Relaxed structures from a DFT study of these cases:
- bis(ethylcyclopentadienyl)ruthenium adsorbed on a full inhibitor layer of pyridine (bound by pyridine → pyridine*; 1.9 per nm²) on a disordered RuO2 layer on Ru(0001), with 3.8 OH per nm² (a model of ruthenium's native oxide)
- the reaction Ru(EtCp)2 → C14H17Ru* + H* (by C-H scission, and then H2O leaves to the gas; Ru(EtCp)2 = bis(ethylcyclopentadienyl)ruthenium) at a full inhibitor layer of pyridine (bound by pyridine → pyridine*; 1.9 per nm²) on a disordered RuO2 layer on Ru(0001), with 3.8 OH per nm² (a model of ruthenium's native oxide)
- the reaction O-H* + Ru(EtCp)2 → O-Ru(EtCp)* + EtCpH (Ru(EtCp)2 = bis(ethylcyclopentadienyl)ruthenium) at a full inhibitor layer of pyridine (bound by pyridine → pyridine*; 1.9 per nm²) on a disordered RuO2 layer on Ru(0001), with 3.8 OH per nm² (a model of ruthenium's native oxide)
- bis(ethylcyclopentadienyl)ruthenium adsorbed on a full inhibitor layer of pyridine (bound by pyridine → pyridine*; 1.9 per nm²), less one molecule per cell, on a disordered RuO2 layer on Ru(0001), with 3.8 OH per nm² (a model of ruthenium's native oxide)
- the reaction Ru(EtCp)2 → C14H17Ru* + H* (by C-H scission, and then H2O leaves to the gas; Ru(EtCp)2 = bis(ethylcyclopentadienyl)ruthenium) at a full inhibitor layer of pyridine (bound by pyridine → pyridine*; 1.9 per nm²), less one molecule per cell, on a disordered RuO2 layer on Ru(0001), with 3.8 OH per nm² (a model of ruthenium's native oxide)
- the reaction O-H* + Ru(EtCp)2 → O-Ru(EtCp)* + EtCpH (Ru(EtCp)2 = bis(ethylcyclopentadienyl)ruthenium) at a full inhibitor layer of pyridine (bound by pyridine → pyridine*; 1.9 per nm²), less one molecule per cell, on a disordered RuO2 layer on Ru(0001), with 3.8 OH per nm² (a model of ruthenium's native oxide)

They can include metastable forms and reference structures, such as a clean host or a free molecule. Learned potentials proposed many of the starting structures, and made any amorphous part.

A slab (C10H16N2O35Ru91, net moment 4.1 μB), relaxed in r2SCAN+rVV10 with the first 25 atoms held:
154
Lattice="13.485 0 0 -6.7425 11.6784 0 0 0 27.5" pbc="T T F"
Ru 1.348 0.779 6
Ru 4.045 0.779 6
Ru 6.742 0.779 6
Ru 9.439 0.779 6
Ru 12.136 0.779 6
Ru 0 3.114 6
Ru 2.697 3.114 6
Ru 5.394 3.114 6
Ru 8.091 3.114 6
Ru 10.788 3.114 6
Ru -1.349 5.45 6
Ru 1.348 5.45 6
Ru 4.045 5.45 6
Ru 6.742 5.45 6
Ru 9.439 5.45 6
Ru -2.697 7.786 6
Ru 0 7.786 6
Ru 2.697 7.786 6
Ru 5.394 7.786 6
Ru 8.091 7.786 6
Ru -4.046 10.121 6
Ru -1.349 10.121 6
Ru 1.348 10.121 6
Ru 4.045 10.121 6
Ru 6.742 10.121 6
Ru 5.388 1.562 8.027
Ru 1.34 3.9 8.03
Ru 9.425 3.876 8.022
Ru -2.677 6.224 8.022
Ru -0.021 6.24 8.04
Ru 2.722 6.234 8.046
Ru 8.083 6.247 8.036
Ru -4.044 8.547 8.044
Ru -1.351 8.566 8.045
Ru 1.347 8.566 8.035
Ru 6.745 8.559 8.021
Ru -5.373 10.918 8.035
Ru -2.707 10.892 8.037
Ru 0.009 1.537 8.078
Ru 10.782 1.532 8.077
Ru 2.669 1.561 8.069
Ru 8.102 1.551 8.077
Ru -1.358 3.896 8.057
Ru 4.047 3.9 8.05
Ru 6.752 3.871 8.053
Ru 5.398 6.223 8.056
Ru 4.074 8.596 8.072
Ru -0.002 10.894 8.06
Ru 2.714 10.88 8.097
Ru 5.392 10.918 8.063
Ru 9.438 5.419 10.02
Ru 1.341 5.525 10.037
Ru 6.678 0.747 10.107
Ru 4.043 0.868 10.108
Ru 5.394 3.087 10.111
Ru 10.733 3.085 10.058
Ru -0.029 3.181 10.076
Ru 2.619 3.165 10.127
Ru 6.763 5.407 10.082
Ru 4.084 5.465 10.143
Ru -2.698 7.726 10.087
Ru 5.419 7.71 10.15
Ru -0.024 7.796 10.114
Ru 2.766 7.79 10.093
Ru 8.158 7.786 10.138
Ru 1.244 10.023 10.145
Ru -3.98 10.059 10.111
Ru -1.307 10.123 10.14
Ru 6.823 10.251 10.051
Ru 1.317 0.829 10.233
Ru 12.168 0.846 10.207
Ru 9.432 0.853 10.225
Ru 8.113 3.034 10.171
Ru -1.308 5.448 10.205
Ru 4.243 10.071 10.281
O 2.591 10.74 11.395
O -0.691 4.222 11.778
O -2.774 9.811 11.847
O 9.001 2.103 11.906
O 9.531 5.036 11.916
O 6.523 0.532 12.018
O 4.028 1.309 11.99
O 1.177 6.036 11.999
O 2.281 3.436 12.082
O 6.706 5.146 12.054
O 5.615 7.509 12.094
O 2.966 7.925 12.06
O 1.353 1.054 12.25
O 11.987 1.226 12.164
O 8.434 7.644 12.169
Ru 6.828 8.991 12.239
O 5.101 10.046 12.23
O 4.113 5.276 12.33
Ru 6.539 11.46 12.343
Ru 4.163 3.245 12.355
Ru -3.89 11.509 12.353
Ru 7.039 2.331 12.62
Ru -3.016 7.953 12.645
Ru -2.171 5.423 12.729
Ru -0.281 7.428 12.681
Ru 1.676 9.314 12.657
Ru -0.838 10.363 12.75
O -5.402 10.311 12.907
Ru 0.839 4.445 13.118
Ru 8.177 5.796 13.13
Ru 2.684 6.401 13.264
Ru 5.692 6.131 13.425
O 5.438 2.712 13.614
O -1.448 8.637 13.599
O 8.02 3.854 13.664
O 11.003 3.82 13.827
O -0.523 5.762 13.795
O -3.448 6.441 13.824
O 1.285 7.791 13.832
O 0.743 10.512 13.768
O 0.168 2.9 13.911
O -2.414 11.248 13.861
Ru 9.481 2.558 14.015
H 4.626 0.472 14.062
H 7.892 0.469 14.068
Ru 11.956 2.064 14.071
O 7.789 1.433 14.268
O 12.933 0.247 14.379
O 4.178 6.842 14.351
O 7.187 6.856 14.399
O 10.431 0.979 14.502
O 2.294 4.789 14.56
H 5.461 11.331 14.611
H 5.629 3.839 14.665
O 5.613 4.756 15.069
H 4.703 4.896 15.373
H 1.859 5.119 15.356
H 9.604 5.095 15.505
H -0.987 4.556 15.586
N -1.337 2.571 16.048
N 9.273 3.1 15.952
C 9.266 4.407 16.27
C -1.011 3.83 16.39
H 8.887 1.162 16.528
H 11.821 0.632 16.654
C 8.871 2.192 16.857
C 12.089 1.623 16.993
C 8.846 4.845 17.512
C -0.742 4.174 17.702
H 8.838 5.908 17.713
H -0.496 5.202 17.935
C 8.454 2.568 18.119
C 12.352 1.901 18.322
C 8.432 3.916 18.455
C -0.799 3.198 18.688
H 8.135 1.805 18.817
H 12.295 1.103 19.05
H 8.089 4.235 19.431
H -0.588 3.442 19.721

A slab (C24H34N2O35Ru92, net moment 2.8 μB), relaxed in r2SCAN+rVV10 with the first 25 atoms held:
187
Lattice="13.485 0 0 -6.7425 11.6784 0 0 0 27.5" pbc="T T F"
Ru 1.348 0.779 6
Ru 4.045 0.779 6
Ru 6.742 0.779 6
Ru 9.439 0.779 6
Ru 12.136 0.779 6
Ru 0 3.114 6
Ru 2.697 3.114 6
Ru 5.394 3.114 6
Ru 8.091 3.114 6
Ru 10.788 3.114 6
Ru -1.349 5.45 6
Ru 1.348 5.45 6
Ru 4.045 5.45 6
Ru 6.742 5.45 6
Ru 9.439 5.45 6
Ru -2.697 7.786 6
Ru 0 7.786 6
Ru 2.697 7.786 6
Ru 5.394 7.786 6
Ru 8.091 7.786 6
Ru -4.046 10.121 6
Ru -1.349 10.121 6
Ru 1.348 10.121 6
Ru 4.045 10.121 6
Ru 6.742 10.121 6
Ru 5.391 1.566 8.032
Ru 1.34 3.898 8.024
Ru 4.051 3.902 8.049
Ru 9.428 3.873 8.029
Ru -2.682 6.225 8.027
Ru -0.022 6.247 8.036
Ru 2.722 6.239 8.045
Ru 8.081 6.245 8.037
Ru -4.047 8.55 8.05
Ru -1.356 8.565 8.043
Ru 1.35 8.565 8.04
Ru 6.74 8.556 8.027
Ru -5.372 10.915 8.034
Ru -2.71 10.893 8.034
Ru 0.004 1.547 8.079
Ru 10.783 1.533 8.075
Ru 2.671 1.562 8.057
Ru 8.102 1.552 8.086
Ru -1.349 3.895 8.058
Ru 6.752 3.871 8.056
Ru 5.395 6.226 8.061
Ru 4.073 8.589 8.083
Ru -0.006 10.9 8.052
Ru 2.714 10.884 8.093
Ru 5.392 10.915 8.061
Ru 9.422 5.418 10.027
Ru 1.335 5.521 10.028
Ru 6.673 0.743 10.114
Ru 4.042 0.858 10.093
Ru 5.378 3.088 10.118
Ru 10.75 3.078 10.067
Ru 0.007 3.171 10.097
Ru 2.628 3.164 10.106
Ru 6.757 5.406 10.082
Ru 4.078 5.456 10.142
Ru -2.715 7.721 10.098
Ru -0.031 7.801 10.104
Ru 2.762 7.795 10.121
Ru 8.148 7.781 10.141
Ru 1.241 10.035 10.122
Ru -3.969 10.061 10.122
Ru -1.304 10.131 10.118
Ru 6.825 10.246 10.051
Ru 1.32 0.821 10.186
Ru 9.437 0.848 10.236
Ru 12.167 0.839 10.208
Ru 8.133 3.042 10.177
Ru -1.321 5.5 10.187
Ru 5.396 7.694 10.186
Ru 4.232 10.07 10.268
O 2.564 10.718 11.401
O -0.941 4.174 11.679
O 8.95 2.076 11.923
O 9.449 5.035 11.931
O -2.844 9.788 11.878
O 6.498 0.478 12.02
O 4.019 1.259 11.981
O 6.679 5.131 12.048
O 1.123 5.998 11.964
O 2.299 3.368 12.065
O 5.549 7.478 12.149
O 2.957 7.906 12.112
O 1.317 0.991 12.219
O 11.928 1.17 12.163
O 8.372 7.616 12.192
Ru 6.783 8.959 12.225
O 5.055 10.015 12.18
Ru 4.172 3.189 12.374
O 4.086 5.24 12.353
Ru 6.488 11.423 12.352
Ru -3.921 11.487 12.389
Ru 7.003 2.273 12.624
Ru 1.601 9.239 12.61
Ru -2.254 5.405 12.732
Ru -0.358 7.37 12.66
Ru -3.086 7.931 12.661
Ru -0.894 10.309 12.74
O -5.455 10.272 12.922
Ru 0.813 4.38 13.044
Ru 8.109 5.779 13.167
Ru 2.6 6.291 13.293
Ru 5.65 6.047 13.447
O -1.498 8.584 13.603
O 5.396 2.596 13.66
O 7.963 3.822 13.671
O -0.568 5.682 13.743
O 0.101 2.841 13.776
O 10.941 3.797 13.826
O 1.211 7.717 13.816
H 3.905 9.343 13.792
O 0.702 10.441 13.754
O -3.519 6.424 13.855
O -2.459 11.224 13.889
Ru 9.428 2.537 14.029
H 4.6 0.447 14.069
H 7.865 0.43 14.066
Ru 11.907 2.04 14.063
O 7.75 1.384 14.296
O 12.95 0.284 14.391
O 2.11 4.791 14.385
O 10.391 0.96 14.518
O 7.153 6.79 14.466
H 5.636 3.715 14.621
O 4.083 6.691 14.556
H 5.534 11.346 14.712
C 4.119 9.486 14.84
O 5.681 4.639 15.032
H 6.25 8.724 14.951
H 4.808 4.818 15.413
C 5.395 9.17 15.443
H -0.834 4.524 15.53
H 9.663 5.069 15.511
H 2.231 10.279 15.68
C 3.257 9.976 15.834
N -1.308 2.569 16.021
N 9.282 3.083 15.962
H 3.216 4.83 16.123
H 1.238 6.538 16.1
C -0.874 3.802 16.338
C 9.368 4.383 16.295
Ru 3.849 7.896 16.334
H 8.097 8.99 16.445
H 8.846 1.159 16.543
H 11.736 0.662 16.66
C 2.086 6.55 16.772
C 5.329 9.477 16.822
C 8.915 2.181 16.889
C 12.102 1.629 16.976
C 2.987 5.367 17.04
H 7.285 7.549 17.033
C 3.984 9.935 17.071
H 6.03 5.187 17.28
C 7.62 8.547 17.321
C -0.506 4.126 17.632
C 9.111 4.815 17.584
H 2.515 4.63 17.713
C 4.137 6.105 17.702
H -0.162 5.131 17.84
H 9.193 5.871 17.805
C 2.298 7.514 17.775
C 6.453 9.401 17.802
H 1.649 8.342 18.022
H 3.599 10.227 18.04
H 6.803 10.426 17.984
C 5.413 5.455 18.141
H 8.377 8.461 18.103
C 8.649 2.552 18.193
C -1.028 1.89 18.286
H 4.631 3.44 18.372
C 3.582 7.235 18.356
C -0.578 3.16 18.625
C 8.753 3.89 18.554
H 5.994 6.174 18.729
H 6.075 9.037 18.763
H 8.358 1.794 18.909
H 12.377 1.101 19.023
C 5.137 4.198 18.973
H 4.059 7.803 19.144
H 6.066 3.759 19.339
H -0.286 3.39 19.643
H 8.55 4.206 19.57
H 4.5 4.424 19.833

A slab (C17H24N2O35Ru92, net moment 2.4 μB), relaxed in r2SCAN+rVV10 with the first 25 atoms held:
170
Lattice="13.485 0 0 -6.7425 11.6784 0 0 0 27.5" pbc="T T F"
Ru 1.348 0.779 6
Ru 4.045 0.779 6
Ru 6.742 0.779 6
Ru 9.439 0.779 6
Ru 12.136 0.779 6
Ru 0 3.114 6
Ru 2.697 3.114 6
Ru 5.394 3.114 6
Ru 8.091 3.114 6
Ru 10.788 3.114 6
Ru -1.349 5.45 6
Ru 1.348 5.45 6
Ru 4.045 5.45 6
Ru 6.742 5.45 6
Ru 9.439 5.45 6
Ru -2.697 7.786 6
Ru 0 7.786 6
Ru 2.697 7.786 6
Ru 5.394 7.786 6
Ru 8.091 7.786 6
Ru -4.046 10.121 6
Ru -1.349 10.121 6
Ru 1.348 10.121 6
Ru 4.045 10.121 6
Ru 6.742 10.121 6
Ru 5.39 1.563 8.028
Ru 1.339 3.895 8.025
Ru 4.047 3.9 8.049
Ru 9.426 3.877 8.027
Ru -2.679 6.223 8.024
Ru -0.026 6.242 8.037
Ru 2.722 6.237 8.037
Ru 8.084 6.245 8.037
Ru -4.045 8.548 8.047
Ru -1.352 8.566 8.044
Ru 1.348 8.568 8.043
Ru 6.745 8.558 8.024
Ru -5.373 10.917 8.036
Ru -2.709 10.892 8.036
Ru 0.007 1.541 8.08
Ru 10.783 1.532 8.077
Ru 2.67 1.561 8.066
Ru 8.102 1.553 8.082
Ru -1.352 3.896 8.058
Ru 6.752 3.871 8.052
Ru 5.398 6.225 8.054
Ru 4.072 8.595 8.074
Ru -0.001 10.896 8.059
Ru 2.714 10.883 8.099
Ru 5.391 10.916 8.063
Ru 9.432 5.42 10.028
Ru 1.338 5.518 10.019
Ru 6.679 0.745 10.109
Ru 4.046 0.862 10.102
Ru 5.384 3.089 10.11
Ru 10.742 3.084 10.06
Ru -0.017 3.177 10.087
Ru 2.624 3.169 10.117
Ru 6.763 5.408 10.079
Ru 4.081 5.462 10.13
Ru -2.702 7.725 10.088
Ru -0.032 7.795 10.112
Ru 2.762 7.793 10.095
Ru 8.157 7.782 10.14
Ru 1.242 10.025 10.148
Ru -3.977 10.059 10.115
Ru -1.308 10.126 10.132
Ru 6.822 10.25 10.055
Ru 1.318 0.826 10.221
Ru 12.168 0.843 10.209
Ru 9.432 0.854 10.232
Ru 8.123 3.039 10.176
Ru -1.309 5.46 10.208
Ru 5.417 7.708 10.153
Ru 4.24 10.07 10.283
O 2.586 10.735 11.403
O -0.784 4.212 11.749
O 8.969 2.106 11.917
O 9.503 5.04 11.933
O -2.789 9.805 11.852
O 6.528 0.518 12.021
O 4.041 1.281 11.988
O 1.13 5.993 11.969
O 2.316 3.403 12.085
O 6.708 5.13 12.05
O 5.609 7.495 12.098
O 2.969 7.938 12.061
O 1.343 1.035 12.243
O 11.965 1.206 12.163
O 8.417 7.64 12.183
Ru 6.815 8.983 12.239
O 5.086 10.034 12.232
O 4.111 5.26 12.31
Ru 6.522 11.448 12.349
Ru 4.193 3.205 12.369
Ru -3.899 11.501 12.366
Ru 7.022 2.316 12.633
Ru -2.193 5.416 12.74
Ru -0.326 7.406 12.684
Ru -3.035 7.948 12.651
Ru 1.679 9.311 12.663
Ru -0.85 10.35 12.748
O -5.418 10.303 12.914
Ru 0.882 4.436 13.13
Ru 8.149 5.8 13.155
Ru 2.641 6.318 13.209
Ru 5.681 6.094 13.413
O -1.462 8.628 13.604
O 5.426 2.659 13.66
O 7.989 3.857 13.688
O 0.148 2.89 13.848
O 10.983 3.822 13.841
O -0.528 5.738 13.785
O -3.474 6.442 13.839
O 0.72 10.496 13.786
O 1.306 7.765 13.855
O -2.426 11.237 13.875
Ru 9.456 2.57 14.032
H 4.617 0.462 14.069
H 7.872 0.466 14.073
Ru 11.942 2.063 14.071
O 7.773 1.426 14.294
O 12.908 0.239 14.388
O 2.222 4.881 14.446
O 7.174 6.82 14.435
O 4.131 6.931 14.364
O 10.414 0.985 14.491
H 5.418 11.336 14.588
H 5.595 3.812 14.682
O 5.504 4.735 15.066
H 4.563 4.817 15.295
Ru 2.942 8.157 15.336
H 2.98 11.006 15.438
H 9.705 5.096 15.513
H -0.822 4.52 15.568
N -1.327 2.568 16.038
N 9.272 3.122 15.966
C 2.926 10.14 16.085
H 0.731 9.761 16.24
C 9.338 4.428 16.281
C -0.911 3.801 16.373
H 5.102 9.647 16.433
H 5.914 6.998 16.536
C 1.734 9.496 16.539
H 8.778 1.21 16.559
C 4.06 9.416 16.607
H 11.679 0.664 16.658
C 8.826 2.241 16.879
C 12.023 1.633 16.99
C 2.12 8.341 17.277
C 3.567 8.29 17.346
C 8.956 4.891 17.527
C 5.818 7.155 17.611
C -0.62 4.13 17.685
H 9.013 5.953 17.726
H 1.452 7.606 17.702
H -0.29 5.136 17.908
H 3.865 6.271 17.884
H 6.36 8.068 17.869
C 4.361 7.235 18.046
C 8.438 2.642 18.143
H 6.315 6.32 18.108
C 12.295 1.9 18.319
C 8.497 3.99 18.477
C -0.759 3.171 18.677
H 8.084 1.899 18.845
H 12.169 1.115 19.053
H 4.3 7.425 19.126
H 8.183 4.329 19.456
H -0.536 3.406 19.711

A slab (C24H34N2O35Ru92, net moment 5 μB), relaxed in r2SCAN+rVV10 with the first 25 atoms held:
187
Lattice="13.485 0 0 -6.7425 11.6784 0 0 0 27.5" pbc="T T F"
Ru 1.348 0.779 6
Ru 4.045 0.779 6
Ru 6.742 0.779 6
Ru 9.439 0.779 6
Ru 12.136 0.779 6
Ru 0 3.114 6
Ru 2.697 3.114 6
Ru 5.394 3.114 6
Ru 8.091 3.114 6
Ru 10.788 3.114 6
Ru -1.349 5.45 6
Ru 1.348 5.45 6
Ru 4.045 5.45 6
Ru 6.742 5.45 6
Ru 9.439 5.45 6
Ru -2.697 7.786 6
Ru 0 7.786 6
Ru 2.697 7.786 6
Ru 5.394 7.786 6
Ru 8.091 7.786 6
Ru -4.046 10.121 6
Ru -1.349 10.121 6
Ru 1.348 10.121 6
Ru 4.045 10.121 6
Ru 6.742 10.121 6
Ru 1.343 3.894 8.032
Ru 6.74 3.875 8.05
Ru 9.443 3.887 7.989
Ru -2.674 6.229 8.02
Ru -0.025 6.238 8.033
Ru 2.719 6.231 8.048
Ru 8.079 6.253 8.023
Ru -4.047 8.549 8.034
Ru -1.352 8.572 8.039
Ru 1.35 8.56 8.031
Ru 6.735 8.561 8.021
Ru -5.382 10.914 8.037
Ru -2.705 10.902 8.038
Ru -0.002 10.888 8.045
Ru -0.002 1.54 8.077
Ru 8.109 1.547 8.074
Ru 10.785 1.53 8.096
Ru 2.68 1.574 8.084
Ru 5.387 1.563 8.053
Ru -1.358 3.901 8.051
Ru 4.04 3.883 8.085
Ru 5.382 6.226 8.051
Ru 4.066 8.59 8.07
Ru 2.711 10.897 8.104
Ru 5.392 10.92 8.067
Ru 6.757 5.43 10.045
Ru 9.433 5.409 9.995
Ru 1.327 5.513 10.028
Ru 6.691 0.715 10.125
Ru 4.036 0.873 10.146
Ru 8.112 3.116 10.072
Ru 10.725 3.1 10.066
Ru -0.037 3.181 10.071
Ru -2.707 7.732 10.076
Ru -0.032 7.793 10.101
Ru 2.76 7.784 10.1
Ru 8.15 7.783 10.125
Ru 1.242 10.009 10.126
Ru -4.004 10.071 10.088
Ru -1.306 10.112 10.13
Ru 6.813 10.255 10.068
Ru 1.339 0.811 10.182
Ru 5.461 3.069 10.158
Ru 2.563 3.166 10.174
Ru 4.075 5.434 10.161
Ru -1.322 5.454 10.227
Ru 5.385 7.696 10.16
Ru 9.474 0.883 10.286
Ru 12.174 0.852 10.251
Ru 4.232 10.054 10.282
O 2.575 10.685 11.394
O -0.717 4.202 11.783
O -2.779 9.716 11.795
O 9.502 4.931 11.883
O 6.555 0.396 12.014
O 3.959 1.254 12.044
O 6.747 5.169 11.974
O 1.115 6.023 11.987
O 5.514 7.482 12.106
O 2.933 7.91 12.085
O 1.318 0.946 12.221
O 12.013 1.185 12.223
O 9.347 1.67 12.192
O 2.094 3.411 12.168
O 8.404 7.599 12.159
Ru 6.778 8.926 12.224
O 5.043 9.978 12.239
O 5.782 2.947 12.257
Ru -3.933 11.412 12.345
Ru 7.431 2.099 12.392
O 4.061 5.243 12.392
Ru 6.473 11.381 12.377
Ru 3.945 3.216 12.472
Ru -3.055 7.888 12.638
Ru 1.633 9.3 12.64
Ru -2.212 5.353 12.739
Ru -0.343 7.415 12.664
Ru -0.875 10.255 12.755
O -5.452 10.234 12.933
Ru 8.179 5.763 13.095
Ru 0.759 4.484 13.155
Ru 2.578 6.391 13.247
Ru 5.721 6.042 13.368
O 8.083 3.713 13.598
O -1.511 8.57 13.621
O 10.985 3.717 13.839
O -0.611 5.791 13.823
O -3.493 6.368 13.82
O 1.225 7.777 13.823
O 0.685 10.432 13.804
O -2.534 11.014 13.814
O 0.118 2.948 13.953
Ru 9.541 2.401 14.119
H 4.458 0.197 14.19
H 7.917 0.354 14.201
Ru 11.968 2.014 14.162
O 13.08 0.29 14.439
O 7.835 1.327 14.354
O 7.2 6.797 14.372
H 4.291 7.86 14.427
C 3.868 2.44 14.451
H 6.71 3.995 14.509
O 4.188 6.898 14.461
O 2.153 4.888 14.595
H 0.501 0.551 14.656
O 10.497 0.861 14.651
H 1.679 2.172 14.76
O 5.97 4.582 14.833
H 6.02 1.971 15.019
C 2.68 1.898 15.057
H 5.183 4.043 15.064
C 4.963 1.842 15.197
H 1.718 5.258 15.374
H 9.529 5.063 15.463
H -1.07 4.507 15.718
N 9.289 3.083 16.024
C 3.015 0.963 16.093
N -1.327 2.497 16.124
C 4.441 0.942 16.189
H -4.901 10.891 16.169
C 9.262 4.404 16.279
C -1.075 3.761 16.506
H 4.032 5.839 16.468
H 11.927 0.524 16.649
Ru 3.776 2.922 16.646
H 9.006 1.168 16.722
C 2.046 0.08 16.812
H 5.034 0.332 16.854
H 1.097 0.612 16.919
C 12.131 1.514 17.038
C 8.98 2.213 17.002
C 3.914 5.051 17.199
H 1.687 4.858 17.427
C 8.926 4.894 17.528
H 6.026 4.469 17.636
C 2.68 4.521 17.682
H 8.9 5.966 17.677
C -0.864 4.08 17.836
C 4.973 4.318 17.818
H -0.692 5.113 18.109
H -3.315 10.671 18.085
C -4.223 11.269 18.173
C 8.667 2.641 18.278
C 12.358 1.768 18.379
C 2.978 3.466 18.599
C 8.634 4.003 18.551
H -4.984 10.646 18.647
C 4.402 3.332 18.687
H 2.734 0.434 18.833
C -0.882 3.071 18.79
H 8.45 1.907 19.043
H 12.337 0.946 19.083
H 6.055 2.064 19.066
H 2.254 2.864 19.13
H 8.378 4.361 19.541
C 5.159 2.408 19.586
H 4.556 1.519 19.79
H -0.71 3.299 19.835
H 6.149 3.976 20.715
C 5.548 3.084 20.903
H 6.122 2.41 21.542
H 4.66 3.401 21.454

A slab (C24H34N2O35Ru92, net moment 4.8 μB), relaxed in r2SCAN+rVV10 with the first 25 atoms held:
187
Lattice="13.485 0 0 -6.7425 11.6784 0 0 0 27.5" pbc="T T F"
Ru 1.348 0.779 6
Ru 4.045 0.779 6
Ru 6.742 0.779 6
Ru 9.439 0.779 6
Ru 12.136 0.779 6
Ru 0 3.114 6
Ru 2.697 3.114 6
Ru 5.394 3.114 6
Ru 8.091 3.114 6
Ru 10.788 3.114 6
Ru -1.349 5.45 6
Ru 1.348 5.45 6
Ru 4.045 5.45 6
Ru 6.742 5.45 6
Ru 9.439 5.45 6
Ru -2.697 7.786 6
Ru 0 7.786 6
Ru 2.697 7.786 6
Ru 5.394 7.786 6
Ru 8.091 7.786 6
Ru -4.046 10.121 6
Ru -1.349 10.121 6
Ru 1.348 10.121 6
Ru 4.045 10.121 6
Ru 6.742 10.121 6
Ru 1.344 3.894 8.033
Ru 6.739 3.875 8.049
Ru 9.443 3.888 7.988
Ru -2.674 6.228 8.02
Ru -0.025 6.238 8.034
Ru 2.719 6.232 8.048
Ru 8.079 6.254 8.023
Ru -4.047 8.549 8.034
Ru -1.352 8.572 8.039
Ru 1.35 8.56 8.032
Ru 6.735 8.562 8.021
Ru -5.382 10.915 8.037
Ru -2.705 10.903 8.038
Ru -0.003 10.888 8.044
Ru -0.001 1.54 8.077
Ru 8.108 1.547 8.072
Ru 10.785 1.53 8.095
Ru 2.68 1.574 8.085
Ru 5.385 1.564 8.054
Ru -1.358 3.901 8.052
Ru 4.04 3.884 8.086
Ru 5.382 6.227 8.052
Ru 4.065 8.59 8.072
Ru 2.71 10.896 8.103
Ru 5.392 10.92 8.067
Ru 6.756 5.43 10.045
Ru 9.433 5.41 9.995
Ru 1.328 5.513 10.03
Ru 6.688 0.715 10.123
Ru 8.113 3.117 10.068
Ru 10.723 3.098 10.066
Ru -0.036 3.181 10.072
Ru -2.707 7.732 10.076
Ru -0.033 7.794 10.101
Ru 2.759 7.784 10.102
Ru 8.15 7.784 10.125
Ru 1.241 10.01 10.126
Ru -4.004 10.07 10.088
Ru -1.307 10.113 10.13
Ru 6.812 10.255 10.068
Ru 1.337 0.811 10.181
Ru 4.035 0.874 10.151
Ru 12.175 0.855 10.25
Ru 5.456 3.073 10.157
Ru 2.568 3.168 10.173
Ru 4.074 5.434 10.161
Ru -1.322 5.454 10.229
Ru 5.383 7.696 10.161
Ru 9.473 0.881 10.281
Ru 4.23 10.055 10.282
O 2.573 10.688 11.396
O -0.716 4.199 11.787
O -2.779 9.719 11.797
O 9.503 4.937 11.883
O 6.549 0.397 12.01
O 6.747 5.173 11.973
O 1.114 6.021 11.99
O 3.959 1.254 12.051
O 5.508 7.484 12.106
O 2.931 7.903 12.088
O 1.318 0.943 12.219
O 12.016 1.191 12.222
O 9.353 1.702 12.173
O 2.093 3.406 12.168
O 8.402 7.602 12.16
Ru 6.774 8.927 12.222
O 5.04 9.98 12.239
O 5.773 2.951 12.262
Ru -3.933 11.412 12.346
Ru 7.422 2.1 12.375
O 4.057 5.239 12.403
Ru 6.469 11.383 12.38
Ru 3.938 3.209 12.498
Ru -3.055 7.891 12.639
Ru 1.632 9.297 12.638
Ru -2.212 5.354 12.74
Ru -0.344 7.413 12.664
Ru -0.876 10.257 12.756
O -5.455 10.234 12.923
Ru 8.179 5.768 13.095
Ru 0.758 4.485 13.16
Ru 2.573 6.388 13.253
Ru 5.719 6.044 13.366
O 8.084 3.711 13.587
O -1.51 8.572 13.621
O 10.984 3.723 13.847
O -0.611 5.789 13.826
O -3.493 6.37 13.82
O 1.221 7.777 13.824
O 0.687 10.433 13.802
O -2.535 11.017 13.816
O 0.125 2.949 13.97
Ru 9.542 2.401 14.108
H 4.454 0.2 14.195
H 7.92 0.346 14.167
Ru 11.97 2.019 14.163
O 7.84 1.32 14.319
O 13.087 0.301 14.445
O 7.197 6.802 14.37
H 4.287 7.86 14.427
C 3.869 2.433 14.477
H 6.723 3.994 14.487
O 4.185 6.897 14.462
O 10.494 0.859 14.633
O 2.137 4.894 14.613
H 0.507 0.579 14.651
O 5.982 4.58 14.816
H 1.685 2.191 14.853
H 6.032 1.952 14.984
C 2.693 1.908 15.123
H 5.2 4.04 15.066
C 4.981 1.835 15.198
H 1.685 5.274 15.378
H -5.092 10.384 15.381
H 9.602 5.045 15.498
H -1.047 4.506 15.714
N 9.235 3.074 16.015
N -1.373 2.506 16.123
C 3.051 0.989 16.167
C 4.479 0.957 16.218
C 9.231 4.393 16.279
H 3.792 5.878 16.435
H -3.726 9.913 16.377
C -4.71 10.386 16.402
C -1.134 3.772 16.508
H 11.819 0.542 16.65
H 8.802 1.168 16.663
Ru 3.839 2.952 16.661
H 5.08 0.345 16.876
C 8.788 2.212 16.947
C 2.129 0.129 16.969
H 1.136 0.59 16.999
C 11.994 1.535 17.044
H -5.379 9.772 17.01
C 3.805 5.097 17.182
H 5.992 4.761 17.437
C 8.782 4.889 17.49
H 1.637 4.656 17.581
H 8.78 5.96 17.645
C 4.985 4.497 17.716
C -1.053 4.11 17.847
C 2.68 4.442 17.766
H 2.482 0.085 18.005
H -0.891 5.145 18.12
C 8.337 2.645 18.179
C 12.077 1.811 18.396
C 8.33 4.006 18.46
C 4.588 3.484 18.638
C 3.156 3.436 18.672
C -1.199 3.12 18.81
H 7.988 1.917 18.899
H 1.439 2.234 19.013
H 11.973 1.002 19.108
H 5.246 2.84 19.205
H 7.961 4.371 19.411
C 2.316 2.583 19.564
H 2.881 1.689 19.847
H -1.141 3.363 19.864
H 1.299 4.226 20.551
C 1.872 3.335 20.82
H 2.734 3.664 21.403
H 1.248 2.706 21.459
